Interstitial S in InSiTe3 (space group P-31m) was studied in r2SCAN+rVV10, against HSE06's band edges, where its defect's donor level, below the conduction-band bottom equals 0.49 eV and its defect's deepest level, from the nearer band edge equals 0.47 eV.